According to PET-OMat-S (machine-learned potential), Ni₄Nb (space group R-3m, rhombohedral) (remark: without LO-TO splitting) has a top zone-centre optical mode of 276 cm⁻¹.